DFT results

Crystal	System	Functional	Remark	Result
the reaction C2* → 2 C* on W(110)	-	r²SCAN+rVV10//rev-vdW-DF2	the same calculation in rev-vdW-DF2 missed its lab check	activation barrier from the adsorbed reactant 1.94 eV
the reaction SiI2N(CH3)2* → SiIN(CH3)2* + I* on Si-terminated Mo3Si(110)	-	RPBE//rev-vdW-DF2	the saddle has no imaginary mode on a rigid slab	activation barrier from the adsorbed reactant 0.08 eV
reaction Co(Me-amd)2* → Co(CH3NC(CH3)NCH2)(Me-amd)* + H* on Co/Si-terminated CoSi(100) precovered with 6.4 Cl per nm²	1.56 nm² cell, Me-amd: N,N'-dimethylacetamidinate	optB88-vdW//rev-vdW-DF2	the same calculation in rev-vdW-DF2 missed its lab check on clean surfaces' barriers	activation barrier from the adsorbed reactant 1.26 eV; energy of the transition state relative to the gas-phase reactant -1.38 eV
*Ru(CH3CH) → *Ru + *CH3CH on Ru(10-15)	-	RPBE//rev-vdW-DF2	-	activation barrier from the adsorbed reactant 0.78 eV
the reaction CHCHCHCHC* → CHCHCHCH* + C* on Si-terminated tetragonal MoSi2(112)	-	RPBE//rev-vdW-DF2	the surface itself rearranges; the barrier may be too low, as DFT didn't follow the whole path; the saddle is mainly another motion than the bond's breaking	activation barrier from the adsorbed reactant 2.25 eV
CHNH2_ads → CNH2_ads + H_ads on silicon-terminated CoSi2(111)	-	optB88-vdW//rev-vdW-DF2	the same calculation in rev-vdW-DF2 missed its lab check	activation barrier from the adsorbed reactant 0.97 eV
reaction step Ta(NH2)F(ad) → Ta(HF)(NH)(ad) over ε-TaN(10-11) with nitrogen termination	-	optB88-vdW//rev-vdW-DF2	the same calculation in rev-vdW-DF2 missed its lab check	activation barrier from the adsorbed reactant 2.55 eV
dissociation of adsorbed CH2CH(CH)O into adsorbed CHCH(CH)O and H on Ir(211)	-	RPBE//rev-vdW-DF2	-	activation barrier from the adsorbed reactant 0.45 eV